{"compound": "monoclinic Cs2Pu3S6", "space_group": "C2/m", "method": "r2SCAN+rVV10", "occupied S 3p band centre relative to the VBM [eV]": -2.68}
{"compound": "monoclinic TlAuI2Cl2", "space_group": "C2/c", "method": "r2SCAN+rVV10", "occupied I 5p band centre relative to the VBM [eV]": -1.55, "occupation n_3p per Cl atom": 5.4, "occupied Cl 3p band centre relative to the VBM [eV]": -2.48}
{"compound": "MgHgSn2P4", "space_group": "I-4", "method": "r2SCAN+rVV10", "occupied P 3p band centre relative to the VBM [eV]": -2.51}
{"compound": "CsRbGd2S4", "space_group": "P-6m2", "method": "r2SCAN+rVV10", "occupied Gd 4f band centre relative to the VBM [eV]": -3.70, "occupation n_3p per S atom": 4.9, "occupied S 3p band centre relative to the VBM [eV]": -1.27}
{"compound": "orthorhombic SrYAuTeSe2", "space_group": "Cmcm", "method": "r2SCAN+rVV10", "occupied Te 5p band centre relative to the VBM [eV]": -2.81, "occupation n_4p per Se atom": 4.9, "occupied Se 4p band centre relative to the VBM [eV]": -2.97}
{"compound": "rhombohedral CsLaIn2Br6", "space_group": "R3", "method": "r2SCAN+rVV10", "occupied In 5s band centre relative to the VBM [eV]": -2.26, "occupation n_5p per In atom": 0.9, "occupation n_4p per Br atom": 5.4, "occupied Br 4p band centre relative to the VBM [eV]": -2.22}
{"compound": "monoclinic NbTeBr3", "space_group": "P2/c", "method": "r2SCAN+rVV10", "occupied Br 4p band centre relative to the VBM [eV]": -3.09}
{"compound": "orthorhombic AcI2Cl", "space_group": "Cmcm", "method": "r2SCAN+rVV10", "occupied Cl 3p band centre relative to the VBM [eV]": -2.46}